ωB97M-V/C-PCM//B3LYP-D4 run on aqueous cleavage of the Si-Si bond of Si(BH3⁻)(SiH3)(OH)-SiH3 (a cluster model of silicon with boron) by HF, 3 additional explicit water molecules, 1 M etchant, associative pathway, not the lowest path found (remark: this method missed its lab check) finished: maximum Gibbs energy rise from the reactants or any minimum to a later transition state at 25 °C = 112.3 kJ mol⁻¹
LC-ωPBE-D3(BJ)/SMD//B3LYP-D4 run on the aqueous cleavage of the Ge-H bond of GeH(GeH3)2-H (a cluster model of germanium) by NH2O⁻, 3 further explicit waters, etchant at 1 mol/L, direct path with no adduct (remark: this method missed its lab check; ωB97M-V's barriers for Ge and SiGe are far above those from measured etch rates) finished: maximum Gibbs energy rise from the reactants or any minimum to a later transition state at 25 °C = 132.2 kJ mol⁻¹, log10 of the per-bond transition state theory rate in s⁻¹ at 25 °C in 1 M etchant = -10.4
ωB97M-V/C-PCM//B3LYP-D4 run on H2O2 oxidation of the Si–H bond of the Si model cluster Si(SiH3)(OH)2–H in water, 3 extra explicit H2O, [etchant] = 1 M, multistep oxidation, not the lowest path found (remark: this method missed its lab check; probably too high, as this functional overestimates saddles with a long O-O bond) finished: maximum Gibbs energy rise from the reactants or any minimum to a later transition state at 25 °C = 125.9 kJ mol⁻¹
ωB97M-V/C-PCM//B3LYP-D4 run on Ge–Si bond oxidation by aqueous H2O2/NH3 in the GeH2(SiH3)-SiH3 cluster model of SiGe, 3 further explicit waters, etchant at 1 mol/L, its parts already together, an alternative to the lowest path found, multistep oxidation (remark: this method missed its lab check; ωB97M-V's barriers for Ge and SiGe are far above those from measured etch rates) finished: maximum Gibbs energy rise from the reactants or any minimum to a later transition state at 25 °C = 83.8 kJ mol⁻¹
LC-ωPBE-D3(BJ)/SMD//B3LYP-D4 run on aqueous cleavage of the Si-O bond of Si(CH2SiH3)(OH)2-OSiH3 (a cluster model of a low-k film or a silane's monolayer) by F⁻, explicit solvation by 3 further H2O, 1 mol dm⁻³ etchant, by an associative mechanism (remark: this method missed its lab check) finished: maximum Gibbs energy rise from the reactants or any minimum to a later transition state at 25 °C = 75.9 kJ mol⁻¹, log10 of the per-bond transition state theory rate in s⁻¹ at 25 °C in 1 M etchant = -0.5
PBE0-D3(BJ)/SMD//B3LYP-D4 run on the aqueous cleavage of the Si-O bond of Si(OH)2(O⁻)-OSiH3 (a cluster model of SiO2 in an alkali) by H3PO4, 3 further explicit waters, etchant at 1 mol/L, an alternative to the lowest path found, associative path (remark: this method missed its lab check) finished: maximum Gibbs energy rise from the reactants or any minimum to a later transition state at 25 °C = 71.0 kJ mol⁻¹
PBE0-D3(BJ)/SMD//B3LYP-D4 run on H2F3⁻-mediated Si–N bond breaking in the Si(NHSiH3)2(OH)-NHSiH3 cluster model of silicon nitride in water, 3 additional explicit water molecules, 1 M etchant, associative pathway, not the lowest path found (remark: this method missed its lab check; ωB97M-V's Si-N barriers are far below those from measured etch rates) finished: maximum Gibbs energy rise from the reactants or any minimum to a later transition state at 25 °C = 50.5 kJ mol⁻¹
ωB97M-V/SMD//B3LYP-D4 run on F⁻ attack on a Ge(OH)2F-OGe(OH)3 cluster representing GeO2 with Ge–O bond rupture in aqueous medium, explicit solvation by 3 further H2O, 1 mol dm⁻³ etchant, by an associative mechanism (remark: this method missed its lab check) finished: maximum Gibbs energy rise from the reactants or any minimum to a later transition state at 25 °C = 50.6 kJ mol⁻¹, log10 of the per-bond transition state theory rate in s⁻¹ at 25 °C in 1 M etchant = 3.9, Eyring log(k2/M⁻¹ s⁻¹) per bond at 25 °C and infinite dilution = 9.1
PBE0-D3(BJ)/SMD//B3LYP-D4 run on Ge-H bond breaking on germanium with H2O as the attacking species (GeH(GeH3)(OH)-H cluster, aq.), 3 additional explicit water molecules, pure water, direct pathway without an adduct (remark: this method missed its lab check; ωB97M-V's barriers for Ge and SiGe are far above those from measured etch rates) finished: maximum Gibbs energy rise from the reactants or any minimum to a later transition state at 25 °C = 150.5 kJ mol⁻¹, log10 of the pseudo-first-order Eyring rate constant per bond in s⁻¹ at 25 °C in pure water = -13.6
r2SCAN-D4/SMD//B3LYP-D4 run on HF2⁻-mediated Si–N bond breaking in the Si(NHSiH3)2F-NHSiH3 cluster model of silicon nitride in water, explicit solvation by 3 further H2O, 1 mol dm⁻³ etchant, by an associative mechanism (remark: this method missed its lab check; ωB97M-V's Si-N barriers are far below those from measured etch rates) finished: maximum Gibbs energy rise from the reactants or any minimum to a later transition state at 25 °C = 31.8 kJ mol⁻¹, log10 of the per-bond transition state theory rate in s⁻¹ at 25 °C in 1 M etchant = 7.2
r2SCAN-D4/SMD//B3LYP-D4 run on the aqueous cleavage of the W-O bond of WO2(OH)-OWO2OH (a cluster model of WO3) by HF2⁻, 3 further explicit waters, etchant at 1 mol/L, an alternative to the lowest path found, a path on which the metal first binds the new group (remark: this method missed its lab check; the metal has fewer neighbors than in many solids, so may react far more easily than its film; the metal may hold too few waters; ωB97M-V's barriers on metals are below measured ones; forms with a further bridge, which can be much lower, were left out) finished: maximum Gibbs energy rise from the reactants or any minimum to a later transition state at 25 °C = 42.6 kJ mol⁻¹
ωB97M-V/C-PCM//B3LYP-D4 run on aqueous oxidation of the Si-H bond of Si(OSiH3)(SiH3)(OH)-H (a cluster model of silicon with oxygen) by HO2⁻, 3 extra explicit H2O, [etchant] = 1 M, multistep oxidation pathway (remark: this method missed its lab check; probably too high, as this functional overestimates saddles with a long O-O bond) finished: maximum Gibbs energy rise from the reactants or any minimum to a later transition state at 25 °C = 59.1 kJ mol⁻¹, log10 of the per-bond transition state theory rate in s⁻¹ at 25 °C in 1 M etchant = 2.4
ωB97M-V/C-PCM//B3LYP-D4 run on aqueous cleavage of the Si-H bond of Si(NH2)3-H (a cluster model of hydrogen-rich nitride or polysilazane) by OH⁻, explicit solvation by 3 further H2O, 1 mol dm⁻³ etchant, by an associative mechanism (remark: this method missed its lab check) finished: maximum Gibbs energy rise from the reactants or any minimum to a later transition state at 25 °C = 66.2 kJ mol⁻¹, log10 of the per-bond transition state theory rate in s⁻¹ at 25 °C in 1 M etchant = 1.2
ωB97M-V/C-PCM//B3LYP-D4 run on aqueous scission of the silicon–oxygen bond in Si(OSiH3)2(OCH3)-OSiH3 (a molecular model for SiO2) by HF in the presence of H3O⁺, reactants plus 3 explicit H2O, preformed etchant complex conc. 1 M, associative mechanism (remark: this method missed its lab check) finished: maximum Gibbs energy rise from the reactants or any minimum to a later transition state at 25 °C = 61.5 kJ mol⁻¹, log10 of the pseudo-first-order Eyring rate constant per bond in s⁻¹ at 25 °C and 1 mol/L preassociated etchant = 2.0
ωB97M-V/C-PCM//B3LYP-D4 run on aqueous cleavage of the Si-H bond of Si(OSiH3)(SiH3)(OH)-H (a cluster model of silicon with oxygen) by HF, explicit solvation by 3 further H2O, 1 mol dm⁻³ etchant, by an associative mechanism (remark: this method missed its lab check) finished: maximum Gibbs energy rise from the reactants or any minimum to a later transition state at 25 °C = 76.4 kJ mol⁻¹, log10 of the per-bond transition state theory rate in s⁻¹ at 25 °C in 1 M etchant = -0.6
ωB97M-V/C-PCM//B3LYP-D4 run on Si–O bond cleavage in Si(OSiH3)(OH)2-OSiH3 (a cluster model of SiO2) by H3PO4 in aqueous solution, 3 additional explicit water molecules, 1 M etchant, associative pathway, not the lowest path found (remark: this method missed its lab check) finished: maximum Gibbs energy rise from the reactants or any minimum to a later transition state at 25 °C = 88.5 kJ mol⁻¹
ωB97M-V/SMD//B3LYP-D4 run on Ge-Ge scission by H2O(l) (Ge model cluster: Ge(GeH3)2F-GeH3), microsolvated by 3 additional waters, in pure water, direct adduct-free channel, not the lowest channel located (remark: this method missed its lab check; ωB97M-V's barriers for Ge and SiGe are far above those from measured etch rates) finished: maximum Gibbs energy rise from the reactants or any minimum to a later transition state at 25 °C = 154.2 kJ mol⁻¹
LC-ωPBE-D3(BJ)/SMD//B3LYP-D4 run on reaction of water with Si(SiH3)3-Br (a cluster model for silicon previously etched with a halogen) that breaks the Si-Br bond in aqueous solution, microsolvated by 3 additional waters, in pure water, direct adduct-free channel, not the lowest channel located (remark: this method missed its lab check; rough, as a constrained structure stands in for a saddle) finished: maximum Gibbs energy rise from the reactants or any minimum to a later transition state at 25 °C = 28.1 kJ mol⁻¹
r2SCAN-D4/SMD//B3LYP-D4 run on Si(GeH3)(SiH3)2-H + OH⁻ (aqueous Si-H cleavage, SiGe cluster model), 3 additional explicit water molecules, 1 M etchant, associative pathway, not the lowest path found (remark: this method missed its lab check) finished: maximum Gibbs energy rise from the reactants or any minimum to a later transition state at 25 °C = 74.6 kJ mol⁻¹
ωB97M-V/SMD//B3LYP-D4 run on breaking of the Si–O bond by an aqueous HF2⁻ ion in a Si(NH2)2(OH)-OSiH3 cluster representing silicon oxynitride, explicit solvation by 3 further H2O, 1 mol dm⁻³ etchant, by an associative mechanism (remark: this method missed its lab check; probably overstates the barrier, as another protonated group would leave first) finished: maximum Gibbs energy rise from the reactants or any minimum to a later transition state at 25 °C = 72.2 kJ mol⁻¹, log10 of the per-bond transition state theory rate in s⁻¹ at 25 °C in 1 M etchant = 0.2
LC-ωPBE-D3(BJ)/SMD//B3LYP-D4 run on F⁻ attack on a Ge(OGeH3)(OH)2-OGeH3 cluster representing GeO2 with Ge–O bond rupture in aqueous medium, explicit solvation by 3 further H2O, 1 mol dm⁻³ etchant, by an associative mechanism (remark: this method missed its lab check) finished: maximum Gibbs energy rise from the reactants or any minimum to a later transition state at 25 °C = 77.6 kJ mol⁻¹, log10 of the per-bond transition state theory rate in s⁻¹ at 25 °C in 1 M etchant = -0.8
DLPNO-CCSD(T)/CBS//B3LYP-D4 plus ωB97M-V/SMD solvation run on Si–N bond cleavage in the silicon nitride cluster model Si(NH2)3-NH2 by F⁻ with NH4⁺ in aqueous solution, reactants plus 3 explicit H2O, preformed etchant complex conc. 1 M, associative mechanism (remark: this method missed its lab check; ωB97M-V's Si-N barriers are far below those from measured etch rates) finished: maximum Gibbs energy rise from the reactants or any minimum to a later transition state at 25 °C = 42.5 kJ mol⁻¹, log10 of the pseudo-first-order Eyring rate constant per bond in s⁻¹ at 25 °C and 1 mol/L preassociated etchant = 5.3
LC-ωPBE-D3(BJ)/SMD//B3LYP-D4 run on Si-O bond breaking by HF2⁻(aq) in SiO2 modeled as a Si(OH)F2-OSiH3 cluster, explicit solvation by 2 further H2O, 1 mol dm⁻³ etchant, by an associative mechanism (remark: this method missed its lab check) finished: maximum Gibbs energy rise from the reactants or any minimum to a later transition state at 25 °C = 38.0 kJ mol⁻¹, log10 of the per-bond transition state theory rate in s⁻¹ at 25 °C in 1 M etchant = 6.1
r2SCAN-D4/SMD//B3LYP-D4 run on H3PO4-assisted hydrolysis of the Si–N bond in the SiCN cluster model Si(NH2)3-N(CH3)2 in aqueous solution, explicit solvation by 3 further H2O, 1 mol dm⁻³ etchant, by an associative mechanism (remark: this method missed its lab check; probably overstates the barrier, as another protonated group would leave first; ωB97M-V's Si-N barriers are far below those from measured etch rates) finished: Gibbs free energy barrier at 25 °C (largest rise from the reactants or any preceding minimum, including off-path minima) = 81.6 kJ mol⁻¹, log10 of the per-bond transition state theory rate in s⁻¹ at 25 °C in 1 M etchant = -1.5